LAK on r2SCAN geometries run on amorphous In-Ga-Zn oxide (In:Ga:Zn = 4:2:3), Zn atom (bonded to 5 O; 2.53 Å from the defect) at interstitial H (charge -1; as a hydroxyl; nearest metals In at 2.3 Å, In at 2.5 Å, Zn at 2.5 Å, In at 2.6 Å and In at 2.8 Å) (remark: such values missed their lab check; a learned potential made the glass; metals trap two of the electrons, and in HSE06 such forms are almost never as stable as charge +1) finished: ⁶⁷Zn quadrupolar coupling constant C_Q = -13.9 MHz
LAK on r2SCAN geometries run on amorphous In-Ga-Zn oxide (In:Ga:Zn = 2:2:1), Ga atom (bonded to 5 O at 1.84 to 2.24 Å), defect-free, quenched sample 1 (remark: such values missed their lab check; a learned potential made the glass) finished: ⁷¹Ga NMR quadrupolar coupling parameter C_Q = -18.3 MHz
PBEsol (partly with r2SCAN force constants) + T-matrix and Boltzmann transport run on zinc-blende InP in F-43m, O on P's site, charge +1, no free-carrier scattering, 1e20 defects/cm³ (remark: the same calculation in r2SCAN missed its lab check on dopants that give free carriers; the defect's scattering is probably a little low; the change in the bonds probably reaches beyond the atoms calculated) finished: lattice thermal conductivity at 300 K with a boundary scattering length of 20 nm = 3.95 W/m·K, lattice thermal conductivity at 300 K with a boundary scattering length of 100 nm = 9.37 W/m·K, lattice thermal conductivity at 300 K with a boundary scattering length of 1000 nm = 20.7 W/m·K
HSE06 (relaxed in HSE06) run on substitutional N at the O site in a-InGaZnO with In:Ga:Zn = 3:1:1, O site originally coordinated by three In atoms at 2.06, 2.06 and 2.17 Å (remark: a learned potential made the glass; not checked against measurements, and a related check on crystals missed; one site in one model) finished: energy of the oxygen vacancy filling reaction with half a molecule of N2 (defect charge 0 unfilled and -1 filled, Fermi level at the conduction band minimum, negative if favoured) = 1.25 eV
RPBE on rescaled r2SCAN geometries run on Ti2AlC in P6_3/mmc, boron trapped by the carbon vacancy, B coordination: 6 Ti, incl. E_f(V_C) vs. elemental C, B source: B2H6, H2 released (remark: not checked against measurements) finished: dissolution energy neglecting zero-point vibrations = 1.57 eV, solution energy including r2SCAN zero-point energy = 1.26 eV
PBEsol on r2SCAN geometries run on Br/Si(100)-(2×1) (two Br per dimer, one on each atom), one impact of a neutral 25 eV H atom, incident along the normal, aimed at a point 0.1 Å from the highest Si atom, on a line that passes 0.77 Å from Br 2.1 Å above the top and 0.10 Å from Si at the top, slab at 0 K, at the moment of the greatest force on the projectile (remark: not checked against measurements; one trajectory, not a mean) finished: system potential energy measured from that of the unperturbed target and the free projectile = 16.65 eV
r2SCAN on HSE06 geometries run on α-quartz SiO2, point defect Au_i, charge 0, spin 1/2, about C1 symmetry, nucleus: O with 2 Si at 1.62 to 1.63 Å, 2.65 Å from the atom with the most spin (remark: this charge is never the stable one) finished: quadrupolar coupling constant χ of oxygen-17 = -5.34 MHz, ∫(ρ↑ − ρ↓) dV over the atom's Voronoi cell = 0.021 electrons
HSE06 ΔSCF run on Al2O3-on-SiO2 dielectric stack on the (001) surface of silicon, O atom (bonded to 1 Si at 1.65 Å and 2 Al at 1.84 to 1.94 Å; 0.7 Å into the amorphous SiO2 from the SiO2/Al2O3 interface nearest the channel's upper face) in a stack (remark: atoms' shifts narrowly missed their lab check; one small model of the interface) finished: shift in oxygen 1s binding energy from the average for atoms inside the amorphous SiO2 layer atop the channel = 0.85 eV
r2SCAN run on gallium zinc oxide (amorphous, 5 Ga per 1 Zn), Ga atom (with a share of the trapped electrons; neighbours O at 1.91, 1.91 and 1.92 Å; nearest metal Ga at 2.48 Å; 2.0 Å from the defect) at an O vacancy holding one H (charge -1; as H on metal; the missing O was bonded to 3 Ga; nearest metals Ga at 1.3 Å, Ga at 2.0 Å, Ga at 2.4 Å, Ga at 3.0 Å and Ga at 3.5 Å) (remark: such values missed their lab check; a learned potential made the glass; metals trap two of the electrons, and in HSE06 such forms are almost never as stable as charge +1; the sign means little, as η is near 1) finished: ⁷¹Ga NMR quadrupolar coupling parameter C_Q = 27.9 MHz, EFG tensor asymmetry = 0.92
r2SCAN+rVV10//rev-vdW-DF2 run on the reaction CH2CHCC* → CHCHCC* + H* on Ru(10-15) (remark: the same calculation in rev-vdW-DF2 missed its lab check) finished: barrier height from the adsorbed reactant to the transition state = 0.58 eV
PBE0-D3(BJ)//ωB97X-D3(BJ) run on the gas-phase dissociative ionization e⁻ + Mo(EtCp)(CO)2(NO) → Mo(CO)2(NO)⁺ + EtCp + 2 e⁻ (remark: not checked against measurements) finished: 0 K thermochemical limit for the reaction = 11.73 eV
r2SCAN run on CoSi2 in Fm-3m, cleavage along the (311) plane, cubic fluorite, opposite faces terminated by Co and Si respectively, layer spacing 0.40 Å at the cleavage plane (remark: may be of another magnetic state; r2SCAN probably overstates the clean faces' magnetism) finished: traction at a rigid opening displacement of 1.05 Å = 23.9 GPa, traction at a rigid opening displacement of 1.4 Å = 18.3 GPa, traction at a rigid opening displacement of 1.9 Å = 9.59 GPa, traction at a rigid opening displacement of 2.6 Å = 4.17 GPa, traction at a rigid opening displacement of 3.6 Å = 1.30 GPa
PBEsol on HSE06 geometries run on baddeleyite-type HfO2, point defect Ta_i, charge +2, spin 1/2, about C1 symmetry, nucleus: O with 3 Hf at 2.11 to 2.32 Å and 1 Ta at 2.19 Å, 2.19 Å from the atom with the most spin finished: isotropic hyperfine parameter a for ¹⁷O = -2.29 MHz, ¹⁷O anisotropic HFCC A_aniso (A∥ = A_iso + 2A_aniso) = -2.98 MHz, ∫(ρ↑ − ρ↓) dV over the atom's Voronoi cell = 0.036 electrons
ωB97M(2)//PBE0-D3(BJ) run on the gas-phase reaction Mg(MeCp)2 → Mg(MeCp) + MeCp (remark: not checked against measurements) finished: BDE at 298 K = 323.6 kJ mol⁻¹
r2SCAN run on Ge dangling bond (backed by two Ge and one Si) with added H near the interface of SiO2 on relaxed Si0.25Ge0.75(001), depth in Si0.25Ge0.75 = 0.5 Å, relative to interface 2 (remark: one site in one model; shallow levels aren't counted; a lower structure may be missing) finished: charge state with the lowest formation energy at every Fermi level in the Si0.25Ge0.75 gap = 0.00 e
r2SCAN+rVV10//rev-vdW-DF2 run on step in which adsorbed H2O and adsorbed Cl react to give adsorbed HCl and adsorbed OH on Co/Si-terminated CoSi(100) (remark: the same calculation in rev-vdW-DF2 missed its lab check; only an estimate, as no saddle converged; the slab's lower magnetic state isn't used) finished: activation energy relative to the separately adsorbed reactants = 0.57 eV
r2SCAN + T-matrix and Boltzmann transport run on wurtzite GaN in P63mc, interstitial H, charge -1, no free-carrier scattering, averaged over directions (remark: this method missed its lab check on dopants that give free carriers; the defect's scattering is probably a little low) finished: defect concentration giving Δκ_L/κ_L,0 = −10% at 300 K = 1.7e+19 cm^-3, defect concentration giving Δκ_L/κ_L,0 = −50% at 300 K = 2.4e+20 cm^-3
transition-state theory on rev-vdW-DF2//r2SCAN+rVV10 run on AlN(0001) with every outermost Al atom capped, 75% by NH2 and 25% by NH3, trichloro(cyclopentadienyl)hafnium adsorbed, 1.00 nm² surface unit cell, gas-phase pressure of 10 Pa (remark: not checked against measurements; the polar slab has an unscreened field) finished: log10 θ_eq of the intact molecule at 250 °C, neglecting reactions = -9.1
r2SCAN + T-matrix and Boltzmann transport run on bixbyite In2O3, point defect C_In, off-center C at the In(C2) site, vacancy-interstitial-like geometry, charge state +1, defect density 1e20 cm⁻³, electron-phonon scattering not included (remark: this method missed its lab check on dopants that give free carriers; the defect's scattering is probably a little low; rough, as an atom is too loosely held to be harmonic) finished: lattice thermal conductivity at 300 K with a boundary scattering length of 20 nm = 2.97 W/m·K, lattice thermal conductivity at 300 K with a boundary scattering length of 100 nm = 4.38 W/m·K, lattice thermal conductivity at 300 K with a boundary scattering length of 1000 nm = 6.93 W/m·K
transition-state theory on optB88-vdW//r2SCAN+rVV10 run on amorphous Si3N4 film surface with NH2 and NH site densities of 4.3 and 4.3 nm⁻², respectively, reaction Ru(PhEt)(Et-chd) → Ru(PhEt)* + Et-chd (Ru(PhEt)(Et-chd) = (1-ethyl-1,4-cyclohexadiene)(ethylbenzene)ruthenium) at a full inhibitor layer of acetylacetone (enol) (bound by Hacac + NH2* → C5H7O2* + NH3; 3.4 per nm²), 1.16 nm² surface unit cell, gas-phase pressure of 10 Pa (remark: not checked against measurements; crowded by its periodic images; from a constrained structure, not a true saddle; its edge-sharing tetrahedra may be unusually reactive; one patch of a glass that a learned potential made; the final products' energy is unknown; the slab has a lower form; with estimated vibrations) finished: log10 of the net turnover frequency in s⁻¹ at 150 °C, neglecting competing reactions = -53.8, log10 of the net turnover frequency in s⁻¹ at 250 °C, neglecting competing reactions = -43.4, log10 of the net turnover frequency in s⁻¹ at 350 °C, neglecting competing reactions = -36.3
LAK on r2SCAN geometries run on indium zinc oxide (amorphous, 1 In per 1 Zn), In atom (bonded to 6 O; to 5 O without the defect; 3.35 Å from the defect) at an O vacancy (charge +2; the missing O was bonded to 4 In; nearest metals In at 2.3 Å, In at 2.3 Å, In at 2.3 Å, In at 2.5 Å and In at 3.3 Å) (remark: such values missed their lab check, which had only other elements; a learned potential made the glass; the structure isn't a minimum in HSE06; includes a lasting rearrangement of the glass) finished: ¹¹⁵In quadrupole coupling C_Q (eQV_zz/h) = 234 MHz
scalar-relativistic PBE0 run on isolated system of one neutral cobalt atom and one neutral krypton atom, lowest-lying state found, central collision (b = 0), energy in the centre-of-mass frame (remark: not checked against measurements) finished: closest-approach distance at 1000 eV = 0.577 Å, closest-approach distance at 3000 eV = 0.3999 Å
RPBE run on Ru_5 cluster on the clean ZrN(100) surface, lowest-energy geometry found, no chemical reaction with the support (remark: the same calculation in r2SCAN+rVV10 missed its lab check; the program warned about an electronic state) finished: cluster binding energy per atom vs. separated adatoms on the surface (positive = bound) = 0.65 eV, E_detach (one atom to an isolated adatom) = 1.54 eV, energy per atom relative to the bulk metal = 1.34 eV, E_bind per atom, free-atom reference (positive = stable) = 4.63 eV, energy required to break up into separate 3- and 2-atom clusters on the surface = 1.51 eV
r2SCAN+rVV10//rev-vdW-DF2 run on SiH3Cl* dissociation to SiH3* + Cl* over the hexagonal MoSi2(10-11) surface with Si termination (remark: the same calculation in rev-vdW-DF2 missed its lab check; the saddle is mainly another motion than the bond's breaking; further bonds break past the saddle) finished: barrier height from the adsorbed reactant to the transition state = 0.22 eV, saddle-point energy with respect to the gaseous reactant = -0.12 eV
HSE06 run on an O vacancy near the interface of orthorhombic Hf0.5Zr0.5O2(100) on amorphous SiO2, 5.7 Å into the orthorhombic Hf0.5Zr0.5O2 from interface 2, at a site bonded to 2 Hf + 1 Zr (remark: one site in one model) finished: total spin magnetization in charge state 0 = 0.00 μ_B, minimum cross-vacancy Hf-Zr distance, q = 0 = 3.43 Å
r2SCAN + Boltzmann transport with a constant relaxation time run on Pd15P2 in R-3, crystal structure from r2SCAN (remark: this method missed its lab check on Hall coefficients for a constant mean free path; the mean Hall coefficient's sign depends on the scattering that is assumed) finished: ordinary low-field Hall coefficient R_H for B ∥ a at 295 K (negative for electrons) = -5.77 ×10⁻¹⁰ m³/C, normal Hall coefficient at 295 K in a weak magnetic field parallel to c (negative for n-type conduction) = -4.96 ×10⁻¹⁰ m³/C, ordinary Hall effect (OHE) coefficient averaged over orientations at 295 K (weak field, negative for electrons) = -5.50 ×10⁻¹⁰ m³/C
rev-vdW-DF2 run on transition state for F diffusion into Si-terminated NiSi2(111), between the most favorable on-surface site and the most favorable site in the first 2.58 Å below the surface, 2.0 F atoms/nm² (remark: a whole plane shifted sideways, so it may depend on the slab's size) finished: height of F relative to the top atomic plane of the clean surface = -1.51 Å, shortest d(F–Si) = 1.80 Å, q_Bader(F) = -0.97 e
RPBE//rev-vdW-DF2 run on AlCl* on Al-terminated Al3Ta(110) (remark: the same calculation in rev-vdW-DF2 missed its lab check; some starts fell apart, so it may be short-lived) finished: adsorption energy (negative values indicate binding) = -1.16 eV, formation energy w.r.t. Al(s) + HCl(g) + H2(g) = -0.82 eV
ωB97M-V//ωB97X-D3(BJ) run on dissociative electron ionisation of isolated Mo(C4H6)(CO)2 (products: Mo(C4H6)(CO), CO⁺, 2 e⁻), ligand: butadiene (remark: not checked against measurements) finished: 0 K thermochemical limit for the reaction = 15.94 eV
PBEsol run on hcp Zr (11-24)[1-100] symmetric tilt grain boundary (remark: the same calculation in r2SCAN missed its lab check; a lower structure may exist; may depend on the cell's size; the boundary is a wide layer) finished: grain boundary energy per unit area = 0.520 J/m^2
B3LYP-D4/C-PCM with no outer waters run on neutral complex [Hf(CH3O3S)(OH)3(H2O)2] in water, distorted octahedral, singlet, ligand bound by 1 sulfuryl O; ligand, in any protonation state: methanesulfonate finished: bond length from Hf to the ligand's sulfuryl O = 2.208 Å, length of the Hf–O(H) bond = 1.996 Å, shortest bond distance between hafnium and an aqua ligand = 2.316 Å, longest Hf–water bond distance = 2.326 Å
PBE0-D3(BJ)//ωB97X-D3(BJ) run on gas-phase dissociation Ni(allyl)2 → Ni(allyl) + allyl (remark: not checked against measurements) finished: ΔE_diss(0 K) = 3.27 eV